First-principles data

We ran r2SCAN on r2SCAN+rVV10 geometries on a surface O atom (bonded to Hf, and to Hf of the adsorbate; level with the adsorbate-free surface's top heavy atom) beside the adsorbed product of the step O-Hf(NMe2)3* + H2O → O-Hf(NMe2)2(OH)* + HNMe2 (earlier: Hf(NMe2)4 binds at O-H and loses NMe2 as HNMe2) on amorphous HfO2 with 6.7 OH per nm² (coverage 0.84 per nm²) (remark: one small patch, and a learned potential made the glass; the product may have lower forms) and found that its ground-state q_Bader(O) is -1.22 e and its Bader charge of O with the core hole (hole charge included) is -0.72 e.